Computed values

We ran EAM (force field) on Co5PtCu in I4mm ([110], [001] shear strain component = +1.5%) and found that its E_strain is 0.790 meV/atom and its stress in shear is 1.440 GPa.